Compound; Symmetry; Functional; Distance to the next valence band [eV]
C5H5N3OS; P21/c; r2SCAN+rVV10; 0.00